HfZrO4 (Pc), -1.5% biaxial strain in the (001) plane by r²SCAN => volume 11.0 Å³/atom
NiFeCl$_{4}$ (C2/m) by rev-vdW-DF2 => formation energy -0.79 eV/atom
ZrSe$_{2}$, ultrathin sheet, +6% uniaxial strain in its plane, at right angles to a shortest lattice vector by r²SCAN => ionization energy 5.86 eV
CoZr$_{5}$Sb$_{9}$ (P4/n) by GGA-PBE => net magnetic moment 0.00 μB/atom